Calculations on CrFe4Rh [F-43m, no. 216] with GGA-PBEsol (remark: doubtful) yield a speed of sound (longitudinal, polycrystalline) of 6.409 km s⁻¹, a speed of sound (shear waves, polycrystal) of 3.765 km s⁻¹ and an elastic Debye temperature θD of 550.6 K.
Calculations on ZnRh7 [Fm-3m] with PET-MAD-S 1.6 (machine-learned potential) yield a speed of sound (longitudinal, polycrystalline) of 5.827 km s⁻¹, a speed of sound (shear waves, polycrystal) of 3.316 km s⁻¹ and an elastic Debye temperature θD of 459.4 K.
With GGA-PBEsol, we obtain for ordered RbZn0.5Hg0.5F3 [Fm-3m, no. 225] a speed of sound (longitudinal, polycrystalline) of 4.115 km s⁻¹, a speed of sound (shear waves, polycrystal) of 1.947 km s⁻¹ and an elastic Debye temperature θD of 258.6 K.
Calculations on Cr3As [Pm-3n] with MACE-MPA-0 (machine-learned potential) yield a speed of sound (longitudinal, polycrystalline) of 6.696 km s⁻¹, a speed of sound (shear waves, polycrystal) of 3.659 km s⁻¹ and an elastic Debye temperature θD of 535.8 K.